[HSE06] TlInSe2O6F2 (space group Pm, monoclinic): computed band gap = 3.11 eV